{"compound": "substitutional P–V_Ni pair diffusion along the Σ3 (112)[1-10] symmetric tilt grain boundary in CsCl-type NiAl", "method": "RPBE", "remark": "not checked against measurements; a path might leave an antisite behind; may depend on the cell's width; a lower path may exist", "[1-10] migration barrier [eV]": 2.33, "lowest activation energy for migration along the boundary minus that in the bulk [eV]": 0.51, "migration barrier in the easiest direction minus the bulk's, plus the segregation energy [eV]": -0.54}
{"compound": "ordered Hf₀.₅Zr₀.₅O₂", "space_group": "Pc, no. 7", "system": "Ga-Ta pair (GaHf–TaHf), polar orthorhombic phase, Hf and Zr in alternate (001) planes, charge +1, spin 1/2, about C1 symmetry, nucleus: O with 1 Ga at 2.02 Å, 1 Zr at 2.35 Å and 1 Hf at 2.37 Å, with the most spin", "method": "DD-PBE0 on HSE06 geometries", "remark": "a lower, rearranged state exists", "¹⁷O A_iso [MHz]": -44.3, "uniaxial hyperfine constant b of the oxygen-17 nucleus (A∥ = a + 2b) [MHz]": -118, "oxygen-17 quadrupole coupling constant (QCC) [MHz]": -12.5, "∫(ρ↑ − ρ↓) dV over the atom's Voronoi cell [electrons]": 0.785}
{"compound": "amorphous In-Ga-Zn oxide (In:Ga:Zn = 1:3:6)", "system": "Ga atom (bonded to 4 O; 2.90 Å from the defect) at an O vacancy holding one H (charge -1; as H on metal; the missing O was bonded to 1 In, 1 Ga and 2 Zn; nearest metals Zn at 1.9 Å, Zn at 2.0 Å, Ga at 2.0 Å, In at 2.2 Å and Zn at 2.8 Å)", "method": "LAK on r2SCAN geometries", "remark": "such values missed their lab check; a learned potential made the glass; it may ionize in a larger cell; metals trap two of the electrons, and in HSE06 such forms are almost never as stable as charge +1", "⁷¹Ga quadrupolar coupling constant C_Q [MHz]": 12.8}
{"compound": "a-SiO₂ terminated by OH at an areal density of 4.1 nm⁻²", "system": "band of the symmetric Si-O stretch of OH bonded to Si (one mode per cell) at the reacting site before the step O-H* + (O)2Hf(NEtMe)2* → (O)3Hf(NEtMe)* + HNEtMe (earlier: Hf(NEtMe)4 binds at O-H and loses NEtMe as HNEtMe, then the grafted group loses NEtMe as HNEtMe to another O-H), cell covering 1.5 square nanometres", "method": "DFT-PBEsol", "remark": "such values missed their lab check in r2SCAN+rVV10; one small patch, and a learned potential made the glass", "harmonic frequency [1/cm]": 878}